DFT results

Task: estimate the DFT-r2SCAN result for tetragonal Ag4GaMg5 in P4/mmm, no. 123.
Answer: mean Bader basin volume (Mg) 6.3 Å³, mean Bader basin volume (Ag) 29.9 Å³ and mean Bader basin volume (Ga) 30.1 Å³

Task: estimate the r2SCAN+rVV10 result for monoclinic BiSc2Te6Tl3 in C2/m, no. 12.
Answer: mean Bader basin volume (Tl) 31.5 Å³, mean Bader basin volume (Bi) 26.0 Å³, mean Bader basin volume (Sc) 12.2 Å³ and mean Bader basin volume (Te) 40.7 Å³

Q: What does DFT-r2SCAN give for MgHf2N3 in Pnma?
A: The mean Bader basin volume (Mg) is 4.7 Å³, the mean Bader basin volume (Hf) is 10.7 Å³ and the mean Bader basin volume (N) is 13.7 Å³.

Q: What does r2SCAN+rVV10 give for monoclinic C12H14BiBr5N2 in P2_1, no. 4?
A: The mean Bader basin volume (N) is 11.5 Å³, the mean Bader basin volume (H) is 6.0 Å³, the mean Bader basin volume (Bi) is 22.0 Å³, the mean Bader basin volume (C) is 10.6 Å³ and the mean Bader basin volume (Br) is 41.4 Å³.

Task: estimate the r2SCAN+rVV10 result for CrPSe4 in C2/m.
Answer: mean Bader basin volume (Cr) 10.8 Å³, mean Bader basin volume (P) 14.7 Å³ and mean Bader basin volume (Se) 28.8 Å³

Q: What does DFT-r2SCAN give for MoRh4Pt7 in P-1?
A: The mean Bader basin volume (Mo) is 12.0 Å³, the mean Bader basin volume (Rh) is 13.7 Å³ and the mean Bader basin volume (Pt) is 15.7 Å³.

Task: estimate the DFT-r2SCAN result for Sc2MnIr3Si4 in P-4m2.
Answer: mean Bader basin volume (Sc) 11.1 Å³, mean Bader basin volume (Mn) 11.8 Å³, mean Bader basin volume (Ir) 25.7 Å³ and mean Bader basin volume (Si) 11.5 Å³

Q: What does DFT-r2SCAN give for hexagonal BiC2Nb4S in P-6m2, no. 187?
A: The mean Bader basin volume (Nb) is 13.1 Å³, the mean Bader basin volume (C) is 11.9 Å³, the mean Bader basin volume (Bi) is 26.7 Å³ and the mean Bader basin volume (S) is 19.1 Å³.

Task: estimate the DFT-r2SCAN result for LiScPaS4 in Imma.
Answer: mean Bader basin volume (Li) 4.2 Å³, mean Bader basin volume (Sc) 10.2 Å³, mean Bader basin volume (Pa) 20.1 Å³ and mean Bader basin volume (S) 33.0 Å³

Task: estimate the DFT-r2SCAN result for rhombohedral Rh4ZnZr3 in R-3m, no. 166.
Answer: mean Bader basin volume (Zr) 12.8 Å³, mean Bader basin volume (Rh) 20.4 Å³ and mean Bader basin volume (Zn) 13.6 Å³

Task: estimate the DFT-r2SCAN result for hexagonal Ag2In3IrY3 in P-62m, no. 189.
Answer: mean Bader basin volume (Y) 16.6 Å³, mean Bader basin volume (Ir) 26.0 Å³, mean Bader basin volume (Ag) 28.3 Å³ and mean Bader basin volume (In) 23.8 Å³

Task: estimate the DFT-r2SCAN result for Zr5TiZn6 in Cmmm.
Answer: mean Bader basin volume (Zr) 16.7 Å³, mean Bader basin volume (Ti) 13.0 Å³ and mean Bader basin volume (Zn) 19.6 Å³